DFT results

[rev-vdW-DF2] Al(dmap)(CH3) adsorbed on Al-terminated Ni2Al3(10-11), dmap: 1-dimethylamino-2-propoxide: shortest Al_ads–Al_surf distance = 2.54 angstrom, shortest interfacial O–Al bond, adsorbate O to surface Al = 1.93 angstrom, d(Al–C) in the adsorbate = 1.99 angstrom, longest C-C bond length in the adsorbate = 1.54 angstrom, d(Al–O) in the adsorbate = 1.89 angstrom, d(C–O) in the adsorbate = 1.45 angstrom